{"compound": "Al3As2Sb", "space_group": "P63mc", "system": "(10-10) facet, 7.1 Å film", "method": "r²SCAN+rVV10", "ionization energy [eV]": 5.06}
{"compound": "Al4Cu2Ni3Pt", "space_group": "P3m1", "method": "HSE06", "density of states within about 0.2 eV of the Fermi level [states/eV per atom]": 0.389}
{"compound": "In2Al2NP3", "space_group": "P3m1", "system": "(11-20) surface, 5.8 Å film", "method": "HSE12s", "theoretical smallest direct gap [eV]": 1.982}
{"compound": "Ni2YLa2B2N3", "space_group": "I4/mmm", "system": "(1 0 0) facet, 5.5 Å film", "method": "HSE06", "theoretical band gap [eV]": 0.00}
{"compound": "Al2Ru3W", "system": "(110) film, about 8 Å thick ({110} on the underlying cubic axes)", "method": "r²SCAN", "work function [eV]": 4.88}
{"compound": "AgBa2Si", "space_group": "R3m", "system": "(11-20) facet, 6.8 Å film", "method": "r²SCAN+SOC", "density of states within about 0.2 eV of the Fermi level [states/eV per atom]": 0.456}
{"compound": "RuLaBa2O6", "space_group": "P-1", "system": "Co-on-Ru substitution (Co_Ru), 1 in 4", "method": "HSE06", "remark": "not the ground state", "theoretical gap between filled and empty levels [eV]": 1.571, "net spin moment of the cell [μB]": 11, "largest spin moment on one atom [μB]": 1.946}
{"compound": "A15 IrMo3", "method": "HISS", "density of states within about 0.4 eV of the Fermi level [states/eV per atom]": 0.828}